Simulation summary

According to ωB97M-V/C-PCM//B3LYP-D4, aqueous-phase Si–H bond breaking induced by HF2⁻ in the Si(GeH3)2F–H cluster representing SiGe (3 further explicit waters, etchant at 1 mol/L, associative path) (remark: this method missed its lab check; B3LYP-D4 and ωB97M-V disagree, so the saddle may be misplaced) has a Gibbs free energy barrier at 25 °C (largest rise from the reactants or any preceding minimum) of 56.9 kJ/mol and a decadic logarithm of the Eyring–Polanyi rate per bond in s⁻¹ at 25 °C with etchant at 1 mol dm⁻³ of 2.8.